Calculated properties

In on P's site near the interface of Al2O3 on In-terminated InP(001), 4.7 Å into the InP from interface 2, the lower cation-terminated (001) face of InP against Al2O3, at a site bonded to 4 In
functional: HISS
remark: one site in one model; the same calculation in HSE06 missed its lab check
(+2/0) charge transition level above the VBM of InP: 0.68 eV
(0/-1) charge transition level above the VBM of InP: 1.09 eV
(-1/-2) charge transition level above the VBM of InP: 1.59 eV